Simulation summary

1. SrPt4In6 (I-42m): r²SCAN mean interband ε″ (800–2500 nm) 12
2. Pu2ICl3 (C2/m): r2SCAN+rVV10 magnetic moment 2.00 Bohr magnetons per atom
3. CrTiN2 (R-3m): r²SCAN reflection dip wavelength λ_dip 530 nm, reflectance R(λ_dip) 29 %
4. Ni3MnSe8 (R-3m): r2SCAN+rVV10 electric field gradient Vzz at Ni 1.05 ×10²¹ V/m², quadrupole asymmetry parameter for nickel 0.80, magnitude of CQ(Ni) 4.10 MHz, highest Ni NQR frequency 2.25 MHz, electric field gradient Vzz at Mn 1.19 ×10²¹ V/m², quadrupole asymmetry parameter for manganese 0.09
5. La2Ni7Al3 (P2/m): r²SCAN electric field gradient Vzz at La 11.0 ×10²¹ V/m², quadrupole asymmetry parameter for lanthanum 0.20, magnitude of CQ(La) 54.6 MHz, highest La NQR frequency 11.7 MHz
6. CdBeSe2 (I-42d): HSE calculated direct gap Eg^dir 2.77 eV, bandgap calculated with spin–orbit coupling (SOC) 2.65 eV, calculated SOC-corrected minimum direct gap 2.65 eV
7. In2BiSe (I4_1/amd): r2SCAN+rVV10 electric field gradient Vzz at In 10.2 ×10²¹ V/m², quadrupole asymmetry parameter for indium 0.81, magnitude of CQ(In) 190 MHz, highest In NQR frequency 29.9 MHz, electric field gradient Vzz at Bi 4.43 ×10²¹ V/m², quadrupole asymmetry parameter for bismuth 0.00
8. C7H2NBr2Cl (P2_1/m): r2SCAN+rVV10 electron band mass 3.60 m0
9. SrZn4 (I4/mmm): r²SCAN optical absorption per unit volume of a small spherical particle in water between 400 and 700 nm 23 μm²/μm³, optical absorption per unit volume of a small spherical particle in water between 700 and 1350 nm 3.8 μm²/μm³
10. CoSeCl (P2_1/m): r2SCAN+rVV10 electron band mass 0.81 m0
11. Ba2Zn5Si3 (P4mm): r²SCAN (remark: metallic, and in good metals electrons carry most of the heat) Pugh's ductility index (B/G) 1.47, speed of sound (longitudinal) 4.67 km/s, transverse acoustic velocity 2.79 km/s, Debye-averaged speed of sound 3.09 km/s, θD 335 K, glass limit of κ_lat 0.76 W m⁻¹ K⁻¹
12. YScS (Pmmn): r²SCAN R(450 nm) 42 %, R(550 nm) 48 %, R(633 nm) 53 %, R(650 nm) 54 %
13. Cs3Pb2Br7 (I4/mmm): r2SCAN+rVV10 mn* parallel to the (001) plane 0.22 m0, me* along c 9.0 m0
14. YFePt6 (P4/mmm): r²SCAN optical absorption per unit volume of a small spherical particle in water between 400 and 700 nm 10 μm²/μm³, optical absorption per unit volume of a small spherical particle in water between 700 and 1350 nm 3.4 μm²/μm³
15. TiGe (Pnma): r²SCAN Ge–Ge nearest-neighbor distance 2.57 angstrom, shortest Ti–Ge bond length 2.57 angstrom
16. LaYAg2As4 (P4mm): r²SCAN mean interband ε″ (800–2500 nm) 11
17. Cu3SbSe4 (P-43m): r²SCAN compression modulus 66 GPa
18. Rb3PrEr2S6 (C2/m): r2SCAN+rVV10 (remark: 4f levels left out) energy above the ground-state hull 8 meV atom⁻¹, density 4.67 g/cm3
19. La2Sc2Pt2O (I4/mmm): r²SCAN interband ε2 at 0.5 eV 72, interband ε2 at 0.75 eV 31, interband ε2 at 1 eV 22, interband ε2 at 1.25 eV 23, interband ε2 at 1.5 eV 17, interband ε2 at 2 eV 15
20. Ba2LaCu6 (P6/mmm): r²SCAN magnitude of CQ(La) 40.7 MHz, highest La NQR frequency 8.72 MHz, electric field gradient Vzz at Cu 4.88 ×10²¹ V/m², quadrupole asymmetry parameter for copper 0.21, magnitude of CQ(Cu) 25.9 MHz, highest Cu NQR frequency 13.1 MHz
21. Hf2Ni3AuAl2 (P3m1): r²SCAN formation enthalpy -0.65 eV per atom
22. FePt3Sb8 (P2/m): r²SCAN V/N 23.2 Å³/atom
23. ScTi3S6 (P-1): HSE calculated direct gap Eg^dir 1.15 eV
24. Sr6PtAg2 (P2_1/c): r²SCAN ωp 1.77 eV, RMS Fermi velocity 2.74 ×10⁵ m/s, ρλ 47.0 ×10⁻¹⁶ Ω m², smallest intraband plasma frequency 1.70 eV, largest principal plasma frequency 1.84 eV, ρλ product along the best axis 42.8 ×10⁻¹⁶ Ω m²